Computed values

Calculations on a surface O atom (bonded to 2 Hf, and to Hf of the adsorbate; level with the adsorbate-free surface's top heavy atom) beside the adsorbed product of the step HfCp(NMe2)3 → Hf(C5H5)(NMe2)2* + NMe2* on bare monoclinic-phase HfO2 (-111) substrate (coverage 0.76 per nm²) with r²SCAN+rVV10 (remark: the product may have lower forms) yield a shortest O-Hf bond distance of 2.07 Å, a d_max(O–Hf) of 2.15 Å and an interatomic distance of the O-Hf bond (substrate to adsorbate) of 2.00 Å.